Calculated properties

Within PBE0-D3(BJ) on r²SCAN+rVV10 geometries, the reaction Ge-Se + HF → Ge-F + H-Se of one molecule with one Ge-Se bond in GeSe₂ in the amorphous state (at the bond site of the lowest-energy saddle point identified) (remark: barely checked against measurements; a learned potential made the glass; probably about 0.2 eV too low, to judge by coupled cluster on molecules) is found to have a reaction barrier measured from the molecule's most stable state beside the bond of 0.50 eV.
Within HSE06-D3(BJ) on r²SCAN+rVV10 geometries, a bilayer of BiTeI (Te-Bi-I from the bottom) in AbC BaC stacking (anion positions in capital letters, lowest atomic plane first) (remark: not checked against measurements; sensitive to the layer spacing, which this method didn't relax) is found to have a relative energy ΔE (reference: AbC AcB stacking) of -5.64 meV per unit cell.
An O atom (neighbours Ga at 1.83 Å (which has 4 O), Ga at 1.89 Å (4 O), Ga at 1.94 Å (5 O)) in amorphous Ga2O3 (defect-free, quenched sample 6, 1 eV broadening, energy scale calibrated to ZnO's measured peak) was studied in r²SCAN with a full core hole (remark: such values missed their lab check; a learned potential made the glass), where its oxygen K-edge XAS onset (0.25 Mb cross-section threshold) equals 533.05 eV, its center of mass of the O K-edge XAS spectrum between 528 and 548 eV equals 538.80 eV, its photon energy of the 1st of 2 absorption maxima at the oxygen K edge equals 535.3 eV and its O K-edge XAS peak position (peak 2 of 2) equals 539.3 eV.
gaseous ZrMeF3 (name: trifluoro(methyl)zirconium) was studied in binary-encounter-Bethe (BEB) theory on G0W0 levels//ωB97X-D3(BJ) (remark: not checked against measurements), where its electron-impact total ionization cross section (TICS) at 100 eV equals 10.5 Å², its electron-impact total ionization cross section (TICS) at 200 eV equals 9.18 Å², its electron-impact total ionization cross section (TICS) at 500 eV equals 5.83 Å² and its electron-impact total ionization cross section (TICS) at 1000 eV equals 3.65 Å².
the reactant complex of the gas-phase ligand exchange Ru(EtCp)(dmpd) + AlCl3 → Ru(dmpd)Cl + Al(EtCp)Cl2 (singlet; dmpd: 2,4-dimethylpentadienyl) was studied in ωB97X-D3(BJ), where its entropy with respect to the infinitely separated reactants (298 K, 1 bar) equals -190.1 J/(mol K), its length of the additional Ru-Al bond between the two reactants equals 2.60 Å, its bond order (Mayer) of the additional Ru···Al bonding interaction between the reactants equals 0.35, its r(C-Al) for the shorter additional inter-reactant bond equals 2.64 Å, its C-Al Mayer bond index for the shorter of the additional bonds between the reactant fragments equals 0.14 and its C···Al separation in the longer of the additional bonds joining the reactants equals 2.65 Å.
F on O's site next to F on O's site in HfZrO4 (Pc) (polar orthorhombic phase, Hf and Zr in alternate (001) planes, charge -1, spin 1/2, on the O site with 1 Hf and 2 Zr at a mean 2.11 Å and the O site with 1 Hf and 2 Zr at a mean 2.11 Å, about C1 symmetry, nucleus: O with 2 Hf at 2.12 to 2.23 Å and 2 Zr at 2.12 to 2.26 Å, 3.85 Å from the atom with the most spin) was studied in hybrid DFT (HSE06) (remark: this charge is never the stable one), where its principal component of A(¹⁷O) with the smallest absolute value equals -6.02 MHz, its intermediate-magnitude principal value of the ¹⁷O hyperfine tensor equals -6.17 MHz, its principal component of A(¹⁷O) with the largest absolute value equals -17.6 MHz and its core-polarization contribution to the ¹⁷O isotropic hyperfine coupling constant equals 2.38 MHz.
Within DFT (r2SCAN), V_O near the Al₂O₃/4H-SiC(0001) interface (0.5 Å into the amorphous Al2O3 from interface 2, the C face, (000-1), of 4H-SiC against Al2O3, total charge +1, reaction: H in the O vacancy → the vacancy + H on a nearby anion) (remark: one path at one site in one model; the products have a lower arrangement; not checked against measurements) is found to have an activation energy of the reverse reaction of 0.39 eV.
The reaction Al-O + NH3 → Al-NH2 + H-O of one molecule with one Al-O bond in amorphous Al2SiO5 (at one 1.8 Å bond picked as typical, with the attacked Al bonded to 4 O, and the leaving O to 3 Al at angles of 123° and 127° to the bond) was studied in rev-vdW-DF2 on r²SCAN+rVV10 geometries (remark: barely checked against measurements; a learned potential made the glass; other bonds change too; probably about 0.2 eV too low, to judge by coupled cluster on molecules; the search is unsure in glasses with a metal; the attacked bond doesn't fully break), where its reaction barrier measured from the free molecule and the empty glass equals 3.00 eV.